DFT results

Within DFT-HSE06, substitutional La on the Hf site in an a-HfO2/a-SiO2 stack between TiN(001) electrodes with an excess of 1.7 O per nm² (5.9 Å from the electrode's outer plane at interface 1 (with the amorphous HfO2), in the amorphous HfO2, at a site bonded to 7 O, 8.6×10¹³ per cm²) (remark: one site in one model; includes another atom's leaving its site) is found to have a charge state adopted at the electrode's Fermi energy of -1 e, a number of electrons transferred from the defect to the electrode (Bader) of -0.41, a minimum bond length at the La atom (La–O bond) of 2.230 Å and a Bader charge on La of 2.21 e.